Calculated properties

Calculations on SrCaTe2 (P4/mmm, No. 123) with DFT-PBE (remark: doubtful: it includes the strain energy of another functional's geometry) yield a mixing enthalpy with respect to Fm-3m SrTe and Fm-3m CaTe of 20.09 meV atom⁻¹.